Simulation summary

Calculations on a surface Zr atom (bonded to 6 O, and to Cl of the adsorbate; 1.3 Å below the adsorbate-free surface's top heavy atom) beside reacted HCl (split into Cl (on Zr) and H (on O)) on clean monoclinic ZrO2(-111) surface (coverage 0.75 per nm²) with r²SCAN+rVV10 (remark: other products may be lower) yield a shortest bond length Zr-O of 2.05 Å, a longest bond length Zr-O of 2.25 Å and a bond length Zr-Cl (to the adsorbate) of 2.59 Å.